Computed values

Within r2SCAN, strontium palladium silver arsenide (Sr2Pd3AgAs4) (P-4m2, tetragonal) is found to have a CIELAB lightness of 77, a CIE a* of 0.00, a CIELAB yellow-blue coordinate b* of 35 and a chroma (C*ab) of 35. Within r2SCAN, Y3Mg3Rh2Au (P-62m) is found to have a CIELAB lightness of 81, a CIE a* of -2, a CIELAB yellow-blue coordinate b* of 1 and a chroma (C*ab) of 2. intermetallic Y3ZnGa2 (P-3m1, trigonal) was studied in r2SCAN, where its CIELAB lightness equals 81, its CIE a* equals 1, its CIELAB yellow-blue coordinate b* equals -1 and its chroma (C*ab) equals 2. NaZn13-type LaCu13 was studied in r2SCAN, where its CIELAB lightness equals 81, its CIE a* equals 5, its CIELAB yellow-blue coordinate b* equals 0.00 and its chroma (C*ab) equals 5.